{"compound": "V3Zn3N", "space_group": "Fd-3m", "method": "r²SCAN", "occupation n_3d per V atom": 4.0, "V 3d-band center vs. E_F (occupied states) [eV]": -1.99, "occupation n_3d per Zn atom": 9.9, "Zn 3d-band center vs. E_F (occupied states) [eV]": -7.82, "occupation n_2p per N atom": 4.2, "N 2p-band center vs. E_F (occupied states) [eV]": -5.92}
{"compound": "La2Al3Ge2", "space_group": "C2/m", "method": "r²SCAN", "elastic stiffness constant C11 [GPa]": 143, "elastic stiffness constant C12 [GPa]": 49.4, "elastic stiffness constant C13 [GPa]": 29.5, "elastic stiffness constant C22 [GPa]": 117, "elastic stiffness constant C23 [GPa]": 54.1, "elastic stiffness constant C33 [GPa]": 120}
{"compound": "La3Ni2Al3", "space_group": "Cmcm, no. 63", "method": "r²SCAN", "remark": "metallic, and in good metals electrons carry most of the heat", "bulk modulus divided by modulus of rigidity": 3.89, "longitudinal sound velocity [km s⁻¹]": 3.56, "S-wave velocity V_S [km s⁻¹]": 1.56, "mean sound speed [km s⁻¹]": 1.76, "Debye characteristic temperature [K]": 185, "κ_ph,min [W/(m·K)]": 0.46}
{"compound": "Ba2PtZn3Sn4", "space_group": "P-4m2, no. 115", "method": "r²SCAN", "unscreened Drude plasma energy [eV]": 4.49, "minimum unscreened plasma energy over polarizations [eV]": 2.70, "energy of the lowest plasmon mode [eV]": 11.36, "solar-weighted absorptance of an optically thick sample [%]": 39, "luminous transmittance of a 10 nm thick film [%]": 24, "width of the hyperbolic region [eV]": 0.00}
{"compound": "C14H13Ag2NO5P2", "space_group": "P-1", "method": "r²SCAN+rVV10", "elastic stiffness constant C45 [GPa]": -1.5, "elastic stiffness constant C46 [GPa]": 0.0, "elastic stiffness constant C56 [GPa]": 1.2}
{"compound": "W2BeB", "space_group": "Amm2, no. 38", "method": "r²SCAN", "DOS at E_F with SOC [per eV per atom]": 0.36, "cohesion energy calculated with SO coupling [eV/atom]": 6.66}
{"compound": "LaNi2Cu4", "space_group": "I4/mmm, no. 139", "method": "r²SCAN", "DOS(E_F) [per eV per atom]": 0.44}
{"compound": "Au2ZrGa", "space_group": "I4/mmm", "method": "r²SCAN", "DOS at E_F with SOC [per eV per atom]": 0.48}